Simulation summary

According to PBEsol+SOC, the (0 0 1) facet of NaErCl4 (#13) (film 10.2 angstroms in thickness) has a net moment of 0.47 μB/atom.
At the HISS level, FePd3Cu (#63) shows a net moment of 0.79 μB/atom.
At the PBEsol+SOC level, the (1 1 0) facet of Nd2Cu2Cd (#65) (film 4.0 angstroms in thickness) shows a net moment of 1.56 μB/atom.
At the PBEsol+SOC level, the (0001) surface of EuCd2Sb2 (P-3m1) (14.9 Å film) shows a net moment of 1.39 μB/atom.
According to DFT-r2SCAN, the (1 0 1) facet of AmOCl (#129) (film 10.2 angstroms in thickness) has a net moment of 2.00 μB/atom.
At the DFT-HSE06 level, Co4Ni4CuRu5 (#6) shows a net moment of 1.19 μB/atom.
At the HISS level, Co3PdNi6 (#11) shows a net moment of 1.13 μB/atom.
At the DFT-HSE06 level, FePtPdNi (#119) shows a net moment of 1.35 μB/atom.
At the DFT (LDA) level, MnNiSn (#194) shows a net moment of 1.21 μB/atom.
According to MS-PBEl, UCrO4 (#14) has a net moment of 0.67 μB/atom.
According to HSEsol, the (1 0 0) facet of ThCr2Si2-type TbFe2Ge2 (#139) (film 5.9 angstroms in thickness) has a net moment of 2.19 μB/atom.
At the WC level, cubic SrRuO3 (#221) shows a net moment of 0.31 μB/atom. Measurements on SrRuO3 (GdFeO3-type orthorhombic perovskite, Pnma) find a saturation moment per atom of 0.32 μB (approximate).